Calculated properties

a (100)-oriented tetragonal ordered YAs₀.₂Sb₀.₈ surface in I4/mmm (film thickness 6.4 Å) was studied in DFT (PBEsol), where its vacuum work function equals 3.94 eV.